Calculated properties

| crystal | space group | functional | result |
|---|---|---|---|
| Ti₂W₅ | #166 | HSE06 | formation energy -0.03 eV/atom |
| CsKIn₂F₆ | #146 | r2SCAN | density 4.352 g/cm³; mean distance to the nearest neighbour 2.292 Å; lattice constant a 6.623 Å; lattice constant c 15.54 Å; mean distance from K to its 6 nearest neighbours 2.782 Å; mean distance from Cs to its 6 nearest neighbours 3.090 Å |